RPBE run on face-centered cubic platinum, substitutional gold (Au_Pt) (remark: the same calculation in PBEsol missed its lab check) finished: triply degenerate eigenvalue of the elastic dipole tensor (> 0 for dilatation of the crystal) = 3.2 eV
HSE06 hybrid DFT run on diamond cubic silicon (space group Fd-3m), vanadium in an interstitial position, global-minimum configuration found for each charge state (remark: the spin is unsure) finished: diagonal component of the isotropic elastic dipole tensor, P_11 = P_22 = P_33 (charge state +1, E_F at VBM, positive for lattice expansion) = 4.5 eV
DFT (PBEsol) run on fcc gold, substitutional hafnium (Hf_Au) (remark: this method missed its lab check) finished: triply degenerate eigenvalue of the elastic dipole tensor (> 0 for dilatation of the crystal) = 3.2 eV
r2SCAN meta-GGA run on cubic Ag (silver) (space group Fm-3m), substitutional magnesium (Mg_Ag) (remark: the same calculation in PBEsol missed its lab check) finished: triply degenerate eigenvalue of the elastic dipole tensor (> 0 for dilatation of the crystal) = 0.4 eV
DFT (PBEsol) run on bcc molybdenum, substitutional zirconium (Zr_Mo) (remark: this method missed its lab check) finished: triply degenerate eigenvalue of the elastic dipole tensor (> 0 for dilatation of the crystal) = 7.7 eV
DFT (PBEsol) run on rock-salt tantalum carbide (space group Fm-3m), chlorine substituting for carbon (Cl_C) (remark: not checked against measurements) finished: triply degenerate eigenvalue of the elastic dipole tensor (> 0 for dilatation of the crystal) = 23.7 eV
DFT (PBEsol) run on Ta (space group Im-3m), vacancy of Ta, in the lowest form on its migration path (remark: this method missed its lab check) finished: triply degenerate eigenvalue of the elastic dipole tensor (> 0 for dilatation of the crystal) = -10.0 eV
DD-r2SCAN run on zinc-blende GaP (space group F-43m), W on Ga's site, in its lowest form at each charge (remark: not checked against measurements) finished: diagonal component of the isotropic elastic dipole tensor, P_11 = P_22 = P_33 (charge state -1, E_F at VBM, positive for lattice expansion) = 0.8 eV
DFT (PBEsol) run on fluorite-type nickel disilicide, silver substituting for nickel (Ag_Ni) (remark: not checked against measurements) finished: triply degenerate eigenvalue of the elastic dipole tensor (> 0 for dilatation of the crystal) = 14.3 eV
RPBE run on Rh (space group Fm-3m), Cu on Rh's site (remark: the same calculation in PBEsol missed its lab check) finished: triply degenerate eigenvalue of the elastic dipole tensor (> 0 for dilatation of the crystal) = -1.9 eV
r2SCAN meta-GGA run on fluorite-type cobalt disilicide, silver substituting for cobalt (Ag_Co) (remark: not checked against measurements) finished: triply degenerate eigenvalue of the elastic dipole tensor (> 0 for dilatation of the crystal) = 14.4 eV
DD-r2SCAN run on zinc-blende Si0.5Ge0.5 (space group F-43m), chromium in an interstitial position (Cr_i), alloy with ordered site occupancies, energetically preferred defect structure taken separately for each charge (remark: not checked against measurements) finished: diagonal component of the isotropic elastic dipole tensor, P_11 = P_22 = P_33 (charge state +1, E_F at VBM, positive for lattice expansion) = 6.0 eV
DFT (PBEsol) run on rock-salt zirconium nitride (space group Fm-3m), molybdenum substituting for zirconium (Mo_Zr) (remark: not checked against measurements) finished: triply degenerate eigenvalue of the elastic dipole tensor (> 0 for dilatation of the crystal) = -6.7 eV
RPBE run on B2 nickel monoaluminide, chromium substituting for nickel (Cr_Ni) (remark: not checked against measurements) finished: triply degenerate eigenvalue of the elastic dipole tensor (> 0 for dilatation of the crystal) = 4.6 eV
r2SCAN meta-GGA run on diamond-cubic germanium (space group Fd-3m), calcium in an interstitial position (Ca_i), in the lowest-energy configuration along its migration path (remark: this method missed its lab check) finished: diagonal component of the isotropic elastic dipole tensor, P_11 = P_22 = P_33 (charge state +2, E_F at VBM, positive for lattice expansion) = 13.8 eV
DFT (PBEsol) run on Ni (space group Fm-3m), Sn on Ni's site (remark: the same calculation in RPBE missed its lab check) finished: triply degenerate eigenvalue of the elastic dipole tensor (> 0 for dilatation of the crystal) = 12.1 eV
r2SCAN meta-GGA run on B1 magnesium oxide, chromium substituting for magnesium (Cr_Mg), global-minimum configuration found for each charge state (remark: the supercell may bias an open shell's anisotropy; not checked against measurements) finished: diagonal component of the isotropic elastic dipole tensor, P_11 = P_22 = P_33 (charge state +1, E_F at VBM, positive for lattice expansion) = -0.8 eV
RPBE run on rock-salt titanium carbide, tantalum substituting for titanium (Ta_Ti) (remark: not checked against measurements) finished: triply degenerate eigenvalue of the elastic dipole tensor (> 0 for dilatation of the crystal) = 3.3 eV
DD-r2SCAN run on cubic boron nitride, nitrogen vacancy (V_N), global-minimum configuration found for each charge state (remark: not checked against measurements) finished: diagonal component of the isotropic elastic dipole tensor, P_11 = P_22 = P_33 (charge state +1, E_F at VBM, positive for lattice expansion) = -2.1 eV
DFT (PBEsol) run on alpha-tungsten, substitutional silicon (Si_W) (remark: this method missed its lab check) finished: triply degenerate eigenvalue of the elastic dipole tensor (> 0 for dilatation of the crystal) = -6.3 eV
RPBE run on fcc Ir (space group Fm-3m), W on Ir's site (remark: the same calculation in PBEsol missed its lab check) finished: triply degenerate eigenvalue of the elastic dipole tensor (> 0 for dilatation of the crystal) = 2.8 eV
r2SCAN meta-GGA run on diamond (carbon), substitutional aluminum (Al_C), global-minimum configuration found for each charge state finished: diagonal component of the isotropic elastic dipole tensor, P_11 = P_22 = P_33 (charge state -1, E_F at VBM, positive for lattice expansion) = 29.0 eV
r2SCAN meta-GGA run on zinc-blende aluminum arsenide, antisite arsenic on the aluminum sublattice (As_Al), global-minimum configuration found for each charge state (remark: not checked against measurements) finished: diagonal component of the isotropic elastic dipole tensor, P_11 = P_22 = P_33 (charge state +1, E_F at VBM, positive for lattice expansion) = 2.8 eV
r2SCAN meta-GGA run on 3C-silicon carbide, tantalum substituting for silicon (Ta_Si), global-minimum configuration found for each charge state (remark: not checked against measurements) finished: diagonal component of the isotropic elastic dipole tensor, P_11 = P_22 = P_33 (charge state +1, E_F at VBM, positive for lattice expansion) = 10.5 eV
RPBE run on body-centered cubic niobium, niobium vacancy (V_Nb) (remark: the same calculation in PBEsol missed its lab check) finished: triply degenerate eigenvalue of the elastic dipole tensor (> 0 for dilatation of the crystal) = -8.2 eV
RPBE run on B2 RuAl (space group Pm-3m), Co on Al's site (remark: not checked against measurements) finished: triply degenerate eigenvalue of the elastic dipole tensor (> 0 for dilatation of the crystal) = -2.0 eV
DFT (PBEsol) run on fcc copper, hydrogen in an interstitial position (H_i), in the lowest-energy configuration along its migration path (remark: this method missed its lab check) finished: triply degenerate eigenvalue of the elastic dipole tensor (> 0 for dilatation of the crystal) = 2.7 eV
DD-r2SCAN run on zinc-blende indium phosphide (space group F-43m), lithium substituting for indium (Li_In), global-minimum configuration found for each charge state finished: diagonal component of the isotropic elastic dipole tensor, P_11 = P_22 = P_33 (charge state -2, E_F at VBM, positive for lattice expansion) = -3.5 eV
DD-r2SCAN run on zinc-blende ZnS, sulfur vacancy (V_S), global-minimum configuration found for each charge state (remark: not checked against measurements) finished: diagonal component of the isotropic elastic dipole tensor, P_11 = P_22 = P_33 (charge state +2, E_F at VBM, positive for lattice expansion) = 10.5 eV
HSE06 hybrid DFT run on wurtzite zinc oxide, sodium substituting for zinc (Na_Zn), global-minimum configuration found for each charge state (remark: not checked against measurements) finished: diagonal component of the isotropic elastic dipole tensor, P_11 = P_22 = P_33 (charge state -1, E_F at VBM, positive for lattice expansion) = 4.4 eV
DD-r2SCAN run on ZB gallium arsenide, titanium in an interstitial position (Ti_i), global-minimum configuration found for each charge state finished: diagonal component of the isotropic elastic dipole tensor, P_11 = P_22 = P_33 (charge state +1, E_F at VBM, positive for lattice expansion) = 6.2 eV
DFT (PBEsol) run on cubic Al (aluminum) (space group Fm-3m), helium in an interstitial position (He_i), in the lowest-energy configuration along its migration path (remark: a rival form or path lies close; this method missed its lab check) finished: triply degenerate eigenvalue of the elastic dipole tensor (> 0 for dilatation of the crystal) = 6.8 eV